Computed values

HfTiO4 [P-4m2] was studied in r2SCAN+SOC, where its lowest ω_opt(Γ) (< 0 if imaginary) equals -138.2 cm^-1.
Ti4In2CO [P-3m1] was studied in DFT (PBEsol), where its E_f equals -1.10 eV atom⁻¹.